Simulation summary

## ordered Sr₀.₅Ca₀.₅HfN₂ (P4mm, tetragonal)
PBEsol results
formation energy per atom: -1.5 eV atom⁻¹

## NbYSe₄ (C2/c, monoclinic)
MACE-MPA-0 (machine-learned potential) results
min. optical phonon freq. at Γ (imag. as negative): -26.55 cm⁻¹